Simulation summary

## h-BN, uniaxially strained by -0.8% along [11-20]
DFT (LDA) results
energy relative to the unstrained cell: 1.530 meV/atom
uniaxial stress, positive in tension: -7.194 GPa

## orthorhombic V2NbTa2C5 (Immm), uniaxially strained by +2.4% along [010]
MACE-MPA-0 (machine-learned potential) results
energy relative to the unstrained cell: 10.39 meV/atom
uniaxial stress, positive in tension: 12.80 GPa

## hexagonal MoTe2, uniaxially strained by +1% along [11-20]
DFT (LDA) results
energy relative to the unstrained cell: 0.926 meV/atom
uniaxial stress, positive in tension: 1.205 GPa

## rutile SnO2, (001) biaxial strain, ε = -1.6%
DFT-PBEsol results
energy relative to the unstrained cell: 6.205 meV/atom
mean in-plane stress, positive in tension: -4.848 GPa

## Janus SnSSe, (0001) biaxial strain, ε = +1.2%
PBE+D3(BJ) results
energy relative to the unstrained cell: 2.672 meV/atom
mean in-plane stress, positive in tension: 1.452 GPa

## monoclinic CdSnO3 (C2/m), (001) biaxial strain, ε = +1%
MACE-MPA-0 (machine-learned potential) results
energy relative to the unstrained cell: 1.406 meV/atom
mean in-plane stress, positive in tension: 1.597 GPa

## 1T-HfSe2 (P-3m1), uniaxially strained by -1% along [11-20]
DFT (LDA) results
energy relative to the unstrained cell: 0.899 meV/atom
uniaxial stress, positive in tension: -1.091 GPa

## orthorhombic ordered Cd0.5Hg0.5S0.5Te0.5 (Pmm2), under biaxial strain of +1% in the (001) plane, other dimensions fixed
PET-MAD-S 1.6 (machine-learned potential) results
energy relative to the unstrained cell: 1.874 meV/atom
mean in-plane stress, positive in tension: 0.970 GPa

## Fe7Co (Im-3m), -3% uniaxial strain along [110]
DFT-PBE results
remark: doubtful
energy relative to the unstrained cell: 7.858 meV/atom

## gray selenium (Se), (0001) biaxial strain, ε = -1%
PBE+D3 results
energy relative to the unstrained cell: 0.367 meV/atom
mean in-plane stress, positive in tension: -0.226 GPa

## monoclinic CaHfTa2O8 (P2), uniaxially strained by -2.4% along [001]
optB88-vdW results
energy relative to the unstrained cell: 4.311 meV/atom
uniaxial stress, positive in tension: -4.576 GPa

## Ca2NBr (R-3m), +2.25% biaxial strain in the (0001) plane
SevenNet-0 (machine-learned potential) results
energy relative to the unstrained cell: 7.880 meV/atom
mean in-plane stress, positive in tension: 2.550 GPa

## monoclinic CoRuNi2Ge4 (Pm), +2.4% [010] uniaxial strain, lateral dimensions fixed
SevenNet-0 (machine-learned potential) results
remark: doubtful: it relaxed to a cell whose proportions differ from the given one's by over 8%
energy relative to the unstrained cell: 3.409 meV/atom
uniaxial stress, positive in tension: 3.160 GPa

## B2AsSb (P-4m2), +2% biaxial strain in the (001) plane
DFT-PBE results
energy relative to the unstrained cell: 8.804 meV/atom
mean in-plane stress, positive in tension: 4.467 GPa

## rhombohedral EuPbS2 (R-3m), under biaxial strain of -4.5% in the (0001) plane, other dimensions fixed
SevenNet-l3i5 (machine-learned potential) results
energy relative to the unstrained cell: 43.26 meV/atom
mean in-plane stress, positive in tension: -6.387 GPa

## hexagonal Ta2VN3 (P-6), (0001) biaxial strain, ε = -2.25%
LAK results
energy relative to the unstrained cell: 24.04 meV/atom
mean in-plane stress, positive in tension: -16.04 GPa

## monoclinic ordered Zr0.5Ti0.5Cl4 (P2), under biaxial strain of +1.5% in the (001) plane, other dimensions fixed
PBE+D3(BJ) results
energy relative to the unstrained cell: 0.775 meV/atom
mean in-plane stress, positive in tension: 0.527 GPa

## In6AlAs4Sb3 (R3m), +1% biaxial strain in the (0001) plane
DFT-PBE results
energy relative to the unstrained cell: 1.825 meV/atom
mean in-plane stress, positive in tension: 0.913 GPa

## rhombohedral MoSeTe (R3m), under biaxial strain of +2.4% in the (0001) plane, other dimensions fixed
PET-OMat-S+D3(BJ) (machine-learned potential) results
energy relative to the unstrained cell: 15.36 meV/atom
mean in-plane stress, positive in tension: 4.506 GPa

## tetragonal BaTiO3 (P4mm), -3% uniaxial strain along [001]
DFT-PBE results
energy relative to the unstrained cell: 2.657 meV/atom
uniaxial stress, positive in tension: -2.075 GPa

## trigonal MgZn5O6 (P3m1), uniaxially strained by +1% along [1-100]
rigid-ion Morse (force field) results
energy relative to the unstrained cell: 0.362 meV/atom
uniaxial stress, positive in tension: 1.003 GPa

## trigonal ordered In0.5Sc0.5N (P3m1), uniaxially strained by +1% along [1-100]
rev-vdW-DF2 results
energy relative to the unstrained cell: 0.645 meV/atom
uniaxial stress, positive in tension: 1.355 GPa

## hexagonal MgZn2O3 (P63mc), under biaxial strain of +3% in the (10-10) plane, other dimensions fixed
CHGNet 0.3.0 (machine-learned potential) results
energy relative to the unstrained cell: 16.43 meV/atom
mean in-plane stress, positive in tension: 6.884 GPa

## monoclinic ordered Zr0.5Ti0.5H2 (C2/m), (001) biaxial strain, ε = -3%
WC results
remark: doubtful: it includes the strain energy of another functional's geometry
energy relative to the unstrained cell: 1.543 meV/atom

## InGa4Al3Sb8 (R3m), +2.4% biaxial strain in the (10-10) plane, other dimensions held
DFT-PBEsol results
energy relative to the unstrained cell: 11.84 meV/atom
mean in-plane stress, positive in tension: 2.597 GPa

## triclinic K4SnO4 (P-1), (001) biaxial strain, ε = -0.5%
DFT-PBEsol results
energy relative to the unstrained cell: 0.267 meV/atom
mean in-plane stress, positive in tension: -0.285 GPa

## monoclinic ordered NiPtGe0.5Si1.5 (Pm), uniaxially strained by -0.8% along [010]
RPBE results
energy relative to the unstrained cell: 0.275 meV/atom
uniaxial stress, positive in tension: -0.911 GPa

## EuTiO3 (Pm-3m), +2.4% biaxial strain in the (110) plane
SevenNet-0 (machine-learned potential) results
energy relative to the unstrained cell: 13.67 meV/atom
mean in-plane stress, positive in tension: 7.270 GPa

## orthorhombic ordered Hf0.5Zr0.5O2 (Pmmn), (001) biaxial strain, ε = +1.6%
DFT (LDA) results
energy relative to the unstrained cell: 9.911 meV/atom
mean in-plane stress, positive in tension: 9.533 GPa

## Sn6S (P-31c), +1% biaxial strain in the (0001) plane
GFN1-xTB (tight binding) results
energy relative to the unstrained cell: 3.455 meV/atom
mean in-plane stress, positive in tension: 2.561 GPa

## monoclinic InGa5P6 (Cm), shear strain of +1.2% between the [100] and [001] directions
MACE-MPA-0+D3(BJ) (machine-learned potential) results
energy relative to the unstrained cell: 0.335 meV/atom
shear stress: 0.418 GPa

## Li4BaMgSi2 (Pmm2), -2.4% biaxial strain in the (100) plane
DFT (LDA) results
energy relative to the unstrained cell: 5.423 meV/atom
mean in-plane stress, positive in tension: -1.944 GPa